We ran r2SCAN on an O atom (bonded to 2 In and 1 Ga; 3.81 Å from the defect) at an O vacancy holding one H (charge +1; as H on metal; the missing O was bonded to 1 Ga and 2 Zn; nearest metals Ga at 1.8 Å, Zn at 2.1 Å, Zn at 2.8 Å, In at 3.1 Å and Ga at 3.7 Å) in a-InGaZnO4 (low density, 4.75 g/cc) (remark: such values missed their lab check; a learned potential made the glass; the sign means little, as η is near 1) and found that its ¹⁷O quadrupolar coupling constant C_Q is -4.16 MHz and its EFG asymmetry parameter η is 0.90.